According to r2SCAN, an In atom (bonded to 6 O; 3.41 Å from the defect) at interstitial H (charge +1; as a hydroxyl; nearest metals In at 2.5 Å, In at 2.6 Å, In at 2.7 Å, In at 2.7 Å and Ga at 3.2 Å) in amorphous In-Ga mixed oxide with a molar In-to-Ga ratio of 2:1 (remark: such values missed their lab check, which had only other elements; a learned potential made the glass) has a QCC C_Q for In-115 of 309 MHz and an electric field gradient asymmetry parameter of 0.35.

At the r2SCAN molecular dynamics level, the recoil ejection of SiF(NH2) from the surface of beta-Si₃N₄(0001) covered with 6.0 NH₂ and 6.0 NH per square nanometre, then with 0.7 HF per square nanometre added (13.35 eV kick of the SiF(NH₂) group as a whole away from the surface along its normal, attached through 2 Si-N bonds, Si 1.57 Å below the topmost atom, 1.50 nm² cell at 0 K, one trajectory, fragment = kicked atoms with any co-departing ligands, minus dropped ones) (remark: may be off, as the trajectory didn't conserve energy well) shows a backward pull on the departing fragment at 184.28 fs of 0.53 eV/Å and a backward pull on the departing fragment at 237.38 fs of 0.94 eV/Å.